Calculations on a hydroxyl's O at interstitial H (charge -1; with two electrons trapped on metals) in amorphous oxide of Ga and Zn in the atomic ratio 1:1 with LAK on r²SCAN geometries (remark: such values missed their lab check; a learned potential made the glass; some sites may ionize in a larger cell; most sites include a lasting rearrangement of the glass; most sites are probably less stable than at charge +1) yield a size of the quadrupole coupling C_Q of ¹⁷O (mean over 8 sites) of 6.16 MHz, a size of the quadrupole coupling C_Q of ¹⁷O (lowest of 8 sites) of 4.43 MHz, a size of the quadrupole coupling C_Q of ¹⁷O (highest of 8 sites) of 6.97 MHz and a scatter (1σ) of the size of the quadrupole coupling C_Q of ¹⁷O (over 8 sites) of 0.91 MHz.
With HSE06 on r²SCAN geometries, we obtain for the O atom (of those within 4 Å) whose 1s level changes most at interstitial H (charge -1) in amorphous oxide of In and Ga in the atomic ratio 3:1 (remark: such values missed their lab check; a learned potential made the glass; some sites aren't minima in HSE06; some sites include a lasting rearrangement of the glass; most sites probably have a lower form) a size of the quadrupole coupling C_Q of ¹⁷O (mean over 16 sites) of 4.50 MHz, a size of the quadrupole coupling C_Q of ¹⁷O (lowest of 16 sites) of 2.37 MHz, a size of the quadrupole coupling C_Q of ¹⁷O (highest of 16 sites) of 6.54 MHz, a scatter (1σ) of the size of the quadrupole coupling C_Q of ¹⁷O (over 16 sites) of 1.40 MHz, a size of the quadrupole coupling C_Q of ¹⁷O (mean over the 5 sites where it's bonded to 2 In and 1 Ga) of 5.32 MHz and a size of the quadrupole coupling C_Q of ¹⁷O (mean over the 3 sites where it's bonded to 3 In) of 5.28 MHz.
With LAK on r²SCAN geometries, we obtain for a hydroxyl's O at an O vacancy holding two H (charge +2) in amorphous-phase Ga2O3 (remark: such values missed their lab check; a learned potential made the glass) a size of the quadrupole coupling C_Q of ¹⁷O (mean over 4 sites) of 5.79 MHz, a size of the quadrupole coupling C_Q of ¹⁷O (lowest of 4 sites) of 4.58 MHz, a size of the quadrupole coupling C_Q of ¹⁷O (highest of 4 sites) of 7.72 MHz and a scatter (1σ) of the size of the quadrupole coupling C_Q of ¹⁷O (over 4 sites) of 1.35 MHz.
Calculations on the O atom (of those within 4 Å) whose 1s level changes most at an O vacancy holding two H (charge 0) in a-InGaZnO4 cooled at a rate of 270 × 10¹² K/s with HSE06 on r²SCAN geometries (remark: such values missed their lab check; a learned potential made the glass; some sites include a lasting rearrangement of the glass) yield a size of the quadrupole coupling C_Q of ¹⁷O (mean over 8 sites) of 3.89 MHz, a size of the quadrupole coupling C_Q of ¹⁷O (lowest of 8 sites) of 1.01 MHz, a size of the quadrupole coupling C_Q of ¹⁷O (highest of 8 sites) of 7.07 MHz and a scatter (1σ) of the size of the quadrupole coupling C_Q of ¹⁷O (over 8 sites) of 2.27 MHz.
With HSE06 on r²SCAN geometries, we obtain for the O atom (of those within 4 Å) whose 1s level changes most at an O vacancy holding one H (charge +1) in amorphous indium gallium zinc oxide with an atomic ratio of In:Ga:Zn = 1:4:1 (remark: such values missed their lab check; a learned potential made the glass; some sites include a lasting rearrangement of the glass) a size of the quadrupole coupling C_Q of ¹⁷O (mean over 6 sites) of 4.96 MHz, a size of the quadrupole coupling C_Q of ¹⁷O (lowest of 6 sites) of 3.94 MHz, a size of the quadrupole coupling C_Q of ¹⁷O (highest of 6 sites) of 6.32 MHz and a scatter (1σ) of the size of the quadrupole coupling C_Q of ¹⁷O (over 6 sites) of 0.86 MHz.
With r2SCAN meta-GGA, we obtain for the O atom (of those within 4 Å) whose 1s level changes most at an O vacancy (charge 0) in amorphous Ga-Zn oxide (Ga:Zn = 1:5) (remark: such values missed their lab check; a learned potential made the glass) a size of the quadrupole coupling C_Q of ¹⁷O (mean over 8 sites) of 3.55 MHz, a size of the quadrupole coupling C_Q of ¹⁷O (lowest of 8 sites) of 2.12 MHz, a size of the quadrupole coupling C_Q of ¹⁷O (highest of 8 sites) of 4.55 MHz and a scatter (1σ) of the size of the quadrupole coupling C_Q of ¹⁷O (over 8 sites) of 0.75 MHz.
Calculations on a hydroxyl's O at an O vacancy holding two H (charge +2) in amorphous indium gallium zinc oxide with an atomic ratio of In:Ga:Zn = 1:1:4 with r2SCAN meta-GGA (remark: such values missed their lab check; a learned potential made the glass) yield a size of the quadrupole coupling C_Q of ¹⁷O (mean over 4 sites) of 5.62 MHz, a size of the quadrupole coupling C_Q of ¹⁷O (lowest of 4 sites) of 5.43 MHz, a size of the quadrupole coupling C_Q of ¹⁷O (highest of 4 sites) of 5.85 MHz and a scatter (1σ) of the size of the quadrupole coupling C_Q of ¹⁷O (over 4 sites) of 0.19 MHz.
Calculations on the O atom (of those within 4 Å) whose 1s level changes most at an O vacancy (charge +2) in amorphous oxide of In and Zn in the atomic ratio 1:5 with HSE06 on r²SCAN geometries (remark: such values missed their lab check; a learned potential made the glass; some sites include a lasting rearrangement of the glass) yield a size of the quadrupole coupling C_Q of ¹⁷O (mean over 8 sites) of 2.52 MHz, a size of the quadrupole coupling C_Q of ¹⁷O (lowest of 8 sites) of 1.54 MHz, a size of the quadrupole coupling C_Q of ¹⁷O (highest of 8 sites) of 3.65 MHz, a scatter (1σ) of the size of the quadrupole coupling C_Q of ¹⁷O (over 8 sites) of 0.74 MHz, a size of the quadrupole coupling C_Q of ¹⁷O (mean over the 3 sites where it's bonded to 1 In and 3 Zn) of 3.17 MHz and a size of the quadrupole coupling C_Q of ¹⁷O (mean over the 4 sites where it's bonded to 4 Zn) of 1.94 MHz.